DFT (PBEsol) run on CaCu4In in F-43m, cubic finished: density of states within about 0.2 eV of the Fermi level = 0.478 states/eV per atom